Computed values

monoclinic ZnSiPSb [Cc, No. 9]; DFT (PBEsol); V/N 22.4 A^3/atom
tetragonal NbW₂Al [P4/mmm, No. 123]; PET-MAD-S 1.6 (machine-learned potential); V/N 16.0 A^3/atom
orthorhombic Cu₄Ge₂Se₃S₃ [Pmm2, No. 25], (1+1) SL; DFT (PBEsol); V/N 19.5 A^3/atom
Sc4FeCo [I422]; hybrid DFT (HSE06); V/N 18.5 A^3/atom